Computed values

With ωB97M-V/SMD//B3LYP-D4 with 12 explicit outer waters, we obtain for aqueous-phase [Sc(C2H4NO2)2(H2O)3]+ (capped octahedral, singlet, ligand bound by 2 amine N and 2 carboxyl O; ligand, in any protonation state: glycinate) a total charge on the outer waters from IAO population analysis of 0.29 e. Calculations on the aqueous [VCl5(H2O)]⁻ ion (octahedral, doublet) with ωB97M-V/SMD//B3LYP-D4 with 12 explicit outer waters yield a total charge on the outer waters from IAO population analysis of 0.03 e. With ωB97M-V/SMD//B3LYP-D4 with 12 explicit outer waters, we obtain for aqueous [Rh(C2H4NO2)(H2O)4]²⁺ (octahedral, singlet, ligand bound by 1 amine N and 1 carboxyl O; ligand, in any protonation state: glycinate) (remark: a structure keeps a stray imaginary mode) a total charge on the outer waters from IAO population analysis of 0.61 e. With ωB97M-V/SMD//B3LYP-D4 with 12 explicit outer waters, we obtain for aqueous [Hg(C2H3O2)2(H2O)4] (octahedral, singlet, ligand bound by 2 carboxyl O; ligand, in any protonation state: acetate) a total charge on the outer waters from IAO population analysis of -0.09 e. Calculations on the aqueous [CrI(H2O)5]²⁺ ion (octahedral, quartet) with ωB97M-V/SMD//B3LYP-D4 with 12 explicit outer waters yield a total charge on the outer waters from IAO population analysis of 0.77 e. With ωB97M-V/SMD//B3LYP-D4 with 12 explicit outer waters, we obtain for the aqueous [Hf(C3H4O3)(H2O)6]²⁺ ion (dodecahedral, singlet, ligand bound by 1 alcohol O and 1 carboxyl O; ligand, in any protonation state: L-lactate) a total charge on the outer waters from IAO population analysis of 0.69 e. Calculations on [WO2(C7H4O3)(OH)2]²⁻(aq) (octahedral, singlet, ligand bound by 1 carboxyl O and 1 phenolic O; ligand, in any protonation state: salicylate) with ωB97M-V/SMD//B3LYP-D4 with 12 explicit outer waters yield a total charge on the outer waters from IAO population analysis of -0.43 e. Calculations on [Ge(HPO4)(H2PO4)(OH)3(H2O)]²⁻(aq) (octahedral, singlet, ligand bound by 2 phosphoryl O, protonated at phosphoryl O ×3; ligand, in any protonation state: phosphate) with ωB97M-V/SMD//B3LYP-D4 with 12 explicit outer waters yield a total charge on the outer waters from IAO population analysis of -0.45 e. Calculations on the neutral complex [CuBr2(H2O)3] in water (square pyramidal, doublet) with ωB97M-V/SMD//B3LYP-D4 with 12 explicit outer waters yield a total charge on the outer waters from IAO population analysis of 0.25 e. With ωB97M-V/SMD//B3LYP-D4 with 12 explicit outer waters, we obtain for the aqueous [Ta(H3SiO4)2(OH)4]⁻ ion (octahedral, singlet, ligand bound by 2 O, protonated at O ×6; ligand, in any protonation state: silicate) a total charge on the outer waters from IAO population analysis of 0.12 e. Calculations on the neutral complex [Hg(CH2N5)(OH)(H2O)2] in water (seesaw, singlet, ligand bound by 1 ring N; ligand, in any protonation state: 5-aminotetrazolate) with ωB97M-V/SMD//B3LYP-D4 with 12 explicit outer waters yield a total charge on the outer waters from IAO population analysis of -0.07 e. With ωB97M-V/SMD//B3LYP-D4 with 12 explicit outer waters, we obtain for the aqueous [Sn(C3H4N2)2(H2O)2]²⁺ ion (seesaw, singlet, ligand bound by 2 ring N, protonated at ring N ×2; ligand, in any protonation state: imidazole) a total charge on the outer waters from IAO population analysis of 0.38 e.